First-principles data

PET-OMAD-S (machine-learned potential) run on CrMn3Ni2 [Amm2], +2.4% (001) biaxial strain, out-of-plane dimension fixed finished: E(ε) − E(0) = 20.41 meV per atom, average in-plane stress (tensile positive) = 12.43 GPa
r2SCAN run on Ga2SeTe2 [Imm2], +1.5% uniaxial strain parallel to [100] finished: E(ε) − E(0) = 1.372 meV per atom, applied uniaxial stress (σ > 0 for tension) = 0.973 GPa
PET-OMat-S (machine-learned potential) run on Co2B [I4/mcm], +0.5% uniaxial strain along [110] finished: E(ε) − E(0) = 0.183 meV per atom, applied uniaxial stress (σ > 0 for tension) = 1.439 GPa
MACE-MPA-0 (machine-learned potential) run on MoPt2-type Ni2V, +1.5% shear deformation between [010] and [100] finished: E(ε) − E(0) = 0.989 meV per atom, σ_shear = 1.828 GPa
GAM run on MgHg3S4 [R3m], +3% biaxial strain in the (11-20) plane finished: E(ε) − E(0) = 11.16 meV per atom, average in-plane stress (tensile positive) = 2.288 GPa
PET-OMAD-S (machine-learned potential) run on ordered Ga0.2Al0.8P0.2As0.8 [R3m], +1.12% shear deformation between [1-100] and [11-20] finished: E(ε) − E(0) = 0.355 meV per atom, σ_shear = 0.458 GPa
r2SCAN+D3(BJ) run on S3Se3Sn2Ti [R3], +1% uniaxial strain parallel to [11-20] finished: E(ε) − E(0) = 0.678 meV per atom, applied uniaxial stress (σ > 0 for tension) = 0.977 GPa
SevenNet-0+D3(BJ) (machine-learned potential) run on HfS4Se6Sn4 [P3m1], +2% (0001) biaxial strain, out-of-plane dimension fixed finished: E(ε) − E(0) = 7.457 meV per atom, average in-plane stress (tensile positive) = 2.389 GPa
PBEsol run on Ag2HgSiSe2Te2 [Pm], -3.6% uniaxial strain along [001], other dimensions held finished: E(ε) − E(0) = 8.308 meV per atom, applied uniaxial stress (σ > 0 for tension) = -2.453 GPa
SevenNet-l3i5 (machine-learned potential) run on ordered Sr0.75Ca0.25O3 [C2], +1.8% shear deformation between [010] and [001] (remark: doubtful: it relaxed to a cell whose proportions differ from the given one's by over 8%) finished: E(ε) − E(0) = 0.326 meV per atom, σ_shear = 0.398 GPa
PET-OMAD-S (machine-learned potential) run on B2 RuGa [Pm-3m], -0.75% biaxial strain in the (001) plane finished: E(ε) − E(0) = 1.290 meV per atom, average in-plane stress (tensile positive) = -2.110 GPa
PET-OMAD-S (machine-learned potential) run on CdPb2S6Sn3 [C2/m], -3% uniaxial strain parallel to [100] finished: E(ε) − E(0) = 4.944 meV per atom, applied uniaxial stress (σ > 0 for tension) = -2.062 GPa
r2SCAN run on BrCl5K2Te [I4mm], -2.4% uniaxial strain parallel to [100] finished: E(ε) − E(0) = 1.207 meV per atom, applied uniaxial stress (σ > 0 for tension) = -0.565 GPa
MACE-MPA-0 (machine-learned potential) run on γ-AlTi, +2.25% uniaxial strain parallel to [110] finished: E(ε) − E(0) = 2.754 meV per atom, applied uniaxial stress (σ > 0 for tension) = 2.470 GPa
SevenNet-0 (machine-learned potential) run on Pt3Ta [Pm-3m], ε_biax = +2% in the (110) plane finished: E(ε) − E(0) = 12.28 meV per atom, average in-plane stress (tensile positive) = 6.355 GPa
PET-OMat-S (machine-learned potential) run on Al2NiPt [P4/mmm], +4.5% shear deformation between [100] and [001] finished: E(ε) − E(0) = 7.964 meV per atom, σ_shear = 4.196 GPa
MACE-MPA-0 (machine-learned potential) run on VWCN [P3m1], +1.6% uniaxial strain along [1-100] finished: E(ε) − E(0) = 2.032 meV per atom, applied uniaxial stress (σ > 0 for tension) = 4.207 GPa
PET-OMat-S (machine-learned potential) run on TaMoRu3Co3 [P-4m2], +0.75% shear strain between [100] and [001] finished: E(ε) − E(0) = 0.389 meV per atom, σ_shear = 1.240 GPa
EAM (force field) run on NiTi [P31m], -2% uniaxial strain along [0001] (remark: doubtful) finished: E(ε) − E(0) = 4.221 meV per atom, applied uniaxial stress (σ > 0 for tension) = -4.940 GPa
PBEsol run on ordered Pb2SnS1.5Se1.5 [Cm], ε_biax = -0.5% in the (100) plane finished: E(ε) − E(0) = 0.292 meV per atom, average in-plane stress (tensile positive) = -0.355 GPa
rev-vdW-DF2 run on SSn [Imm2], +2% uniaxial strain parallel to [001] finished: E(ε) − E(0) = 1.711 meV per atom, applied uniaxial stress (σ > 0 for tension) = 1.223 GPa
PET-OMAD-S (machine-learned potential) run on AuIn5Sc [P4/mmm], -3% uniaxial strain parallel to [001] finished: E(ε) − E(0) = 1.919 meV per atom, applied uniaxial stress (σ > 0 for tension) = -1.017 GPa
LDA run on LiH3O2 [C2/m], +0.75% biaxial strain in the (001) plane finished: E(ε) − E(0) = 0.153 meV per atom, average in-plane stress (tensile positive) = 0.518 GPa
vdW-DF-C09 run on Nb, +3.6% shear deformation between [110] and [001] (remark: doubtful: differences from other cells or methods may come from unequal k-meshes, smearings or other settings) finished: E(ε) − E(0) = 1.185 meV per atom, σ_shear = 0.616 GPa